According to vdW-DF-cx, ordered Sr₁.₇₅Ca₀.₂₅Ni in P1 (remark: doubtful: it includes the strain energy of another functional's geometry) has an energy of mixing from Ca2Ni and Sr2Ni in the C2/m structure of 0.925 meV/atom.